Calculated properties

## otherwise clean GaSb(110), reaction Cl* + H* → HCl(g) (recombinative desorption) at two bonded surface atoms (Ga-Cl and Sb-H), 1.58 nm² cell
RPBE//r²SCAN+rVV10 results
remark: r2SCAN+rVV10 missed its lab check on barriers
barrier height: 1.12 eV
reverse activation energy from the adsorbed products: 0.44 eV

## otherwise clean InP(111)A-(2×2), reaction AsH3(g) + CH3* → AsH2* + CH4(g) (exchange with a surface group; the molecule's H atom bonds to the surface group's C atom, and the rest of the molecule stays on the surface) at a surface In atom, H on an adjacent P, 1.80 nm² surface cell
rev-vdW-DF2//r²SCAN+rVV10 results
remark: not checked against measurements
activation energy from the adsorbed state: 0.82 eV
transition state energy with respect to the isolated reactants: 0.46 eV
reverse activation energy from the adsorbed products: 1.71 eV

## hydroxylated monoclinic HfO2(-111), with 2.3 terminal OH and 2.3 bridging OH per nm², reaction O-H* + ZrCl4 → O-ZrCl3* + HCl (first ligand exchange), 1.31 nm² cell
rev-vdW-DF2//r²SCAN+rVV10 results
remark: r2SCAN+rVV10 missed its lab check on barriers; a lower path may exist; other bonds change too
activation energy from the adsorbed state: 1.06 eV
Ea,overall incl. desorption (largest energy increase from any state to a later one): 1.08 eV

## germanium (100) surface in the 2×1 reconstruction with one hydrogen atom at each end of every dimer, etch step (*Ge)Ge(OH)3 + H2O(g) → *GeH + Ge(OH)4(g) (H2O breaking the last Ge-Ge back bond; once the site has reacted with 2 H2O), in-plane cell area of 1.28 nm²
HSE06-D3(BJ)//r²SCAN+rVV10 with a ωB97M-V cluster correction results
remark: r2SCAN+rVV10 missed its lab check on barriers
activation energy from the adsorbed state: 1.72 eV
barrier height relative to the separated reactants: 1.29 eV